Calculated properties

- NiPd3Ge4 in Pm, ε_biax = -1.2% in the (001) plane: MACE-MPA-0 (machine-learned potential) V/N 15.6 Å³/atom
- ordered CdS0.8Se0.2 in R3m: r2SCAN+D4 V/N 25.8 Å³/atom